We ran r2SCAN with HSE06 band edges on boron in an interstitial position in beta-SiC (remark: further charges may be stable) and found that its transition level above valence band (+3/+2) is 1.39 eV, its transition level below conduction band (+3/+2) is 0.84 eV, its transition level above valence band (+2/+1) is 1.70 eV, its transition level below conduction band (+2/+1) is 0.53 eV, its transition level above valence band (+1/0) is 2.19 eV and its transition level below conduction band (+1/0) is 0.04 eV.
When a nitrogen substitutional on sulfur in AgCu2SbS4 (I-42m) is calculated with HSE06, the transition level above valence band (0/-1) is 0.02 eV and the transition level below conduction band (0/-1) is 0.69 eV.
When a praseodymium substitutional on cadmium in CdZn7Se8 (F-43m) is calculated with HSE06 (remark: further charges may be stable; 4f levels left out), the transition level above valence band (+1/0) is 2.19 eV.
We ran r2SCAN with HSE06 band edges on a cobalt substitutional on tellurium in Bi3(TeO6)(BO3) (P63) (remark: further charges may be stable) and found that its transition level above valence band (+3/+2) is 0.23 eV.
When an oxygen vacancy defect in AgSO3F (P21) (site 2a at 0.22 0.62 0.89) is calculated with DD-RSH-CAM (remark: further charges may be stable), the transition level above valence band (+2/0) is 2.22 eV and the transition level below conduction band (+2/0) is 5.16 eV.
We ran HSE06 on a native gallium interstitial in AgGaS2 (Pna21) and found that its transition level above valence band (+3/+1) is 0.81 eV and its transition level below conduction band (+3/+1) is 1.58 eV.
When a native oxygen interstitial in (H3O)LiSO4 (Pna21) is calculated with r2SCAN with HSE06 band edges, the transition level above valence band (-1/-2) is 4.48 eV.
When a nitrogen vacancy defect in ZnWN2 (P63/mmc) is calculated with DD-RSH-CAM, the transition level above valence band (+1/0) is 0.29 eV, the transition level below conduction band (+1/0) is 0.55 eV, the transition level above valence band (0/-1) is 0.42 eV and the transition level below conduction band (0/-1) is 0.42 eV.
We ran HSE06 on thallium on the silver site in TlAgTe (Pnma) (remark: further charges may be stable) and found that its transition level above valence band (+2/0) is 0.25 eV and its transition level below conduction band (+2/0) is 0.84 eV.
When an yttrium vacancy defect in double perovskite Ba2YSbO6 is calculated with r2SCAN with HSE06 band edges, the transition level above valence band (+3/+2) is 0.34 eV, the transition level above valence band (+2/+1) is 0.88 eV, the transition level above valence band (+1/0) is 1.11 eV and the transition level below conduction band (+1/0) is 4.61 eV.
When a selenium vacancy defect in Cu2HfSe3 (C2/m) (site 4i at 0.42 0 0.65) is calculated with DD-RSH-CAM, the transition level above valence band (+2/0) is 0.64 eV and the transition level below conduction band (+2/0) is 0.82 eV.
We ran HSE06 on a gallium vacancy defect in Ga2AlSb3 (I-4m2) and found that its transition level above valence band (-2/-3) is 0.79 eV and its transition level below conduction band (-2/-3) is 0.39 eV.
When an aluminum vacancy defect next to a nitrogen substitutional on oxygen in rhombohedral LaAlO3 (R-3c) is calculated with PBE0 (remark: N_O–v_Al(+5) may not be converged; the host may rearrange around N_O–v_Al(+4)), the transition level above valence band (+5/+4) is 0.96 eV.
We ran r2SCAN with HSE06 band edges on Nb on Zr's site in Hf3ZrO8 (P-1) and found that its transition level above valence band (+1/0) is 3.85 eV, its transition level below conduction band (+1/0) is 1.66 eV and its transition level below conduction band (0/-1) is 1.06 eV.
When a copper substitutional on hafnium in amorphous HfO2 (mean over sites) is calculated with HSE06 (remark: this method failed its lab check; a learned potential made the glass), the transition level above valence band (-1/-2) is 1.50 eV, the transition level below conduction band (-1/-2) is 4.12 eV, the transition level above valence band (-2/-3) is 3.65 eV and the transition level below conduction band (-2/-3) is 1.97 eV.
We ran DD-RSH-CAM on hydrogen in an interstitial position in Mg2VN3 (Cmc21) and found that its transition level above valence band (+1/0) is 2.05 eV and its transition level below conduction band (+1/0) is 1.69 eV.
When a substitutional gadolinium impurity in diamond cubic Si (Fd-3m) is calculated with r2SCAN with HSE06 band edges (remark: 4f levels left out), the transition level above valence band (+1/0) is 0.45 eV, the transition level below conduction band (+1/0) is 0.70 eV, the transition level above valence band (0/-1) is 0.71 eV and the transition level below conduction band (0/-1) is 0.44 eV.
When a fluorine substitutional on oxygen next to a fluorine substitutional on oxygen in ZrSiO4 (I41/amd) is calculated with r2SCAN (remark: F_O–F_O(0) is lower with its parts further apart; the host may rearrange around F_O–F_O(0); the host may rearrange around F_O–F_O(-1)), the transition level above valence band (0/-1) is 4.99 eV.
We ran r2SCAN on platinum in an interstitial position in amorphous TiO2 (mean over sites) (remark: the same calculation in HSE06 failed its lab check; a learned potential made the glass) and found that its transition level above valence band (+2/0) is 2.19 eV.
We ran r2SCAN+rVV10 with HSE06 band edges on tungsten on the sulfur site in I-Cu2WS4 (remark: further charges may be stable) and found that its transition level above valence band (+1/0) is 0.98 eV.
When silver in an interstitial position in amorphous La2Si2O7 (mean over sites) is calculated with HSE06 (remark: this method failed its lab check; a learned potential made the glass), the transition level above valence band (0/-1) is 3.99 eV, the transition level below conduction band (0/-1) is 1.84 eV, the transition level above valence band (+1/-1) is 4.22 eV and the transition level below conduction band (+1/-1) is 1.61 eV.
We ran r2SCAN with HSE06 band edges on a native oxygen interstitial in Ba3(AsO4)2 (R-3m) (remark: further charges may be stable) and found that its transition level above valence band (0/-2) is 3.06 eV and its transition level below conduction band (0/-2) is 3.22 eV.
When a germanium substitutional on indium in bixbyite In2O3 (site 8a at 0 0 0) is calculated with r2SCAN with HSE06 band edges (remark: further charges may be stable), the transition level above valence band (+1/0) is 2.57 eV.
We ran HSE06 on Ti vacancy in LiNbO3-type MgTiO3 (R3c) (remark: further charges may be stable) and found that its transition level above valence band (+3/+2) is 1.22 eV, its transition level below conduction band (+3/+2) is 3.89 eV, its transition level above valence band (+2/+1) is 1.23 eV and its transition level below conduction band (+2/+1) is 3.88 eV.